{"compound": "bixbyite In2O3", "space_group": "Ia-3", "system": "Mg on In's site next to Sn on In's site, charge 0, on the In site with 6 O at 2.13 to 2.23 Å and the In site with 6 O at 2.18 Å, atom: Mg with 6 O at 2.07 to 2.30 Å, part of the defect", "method": "DFT-r2SCAN", "ground-state partial charge on magnesium from Bader analysis [e]": 1.70}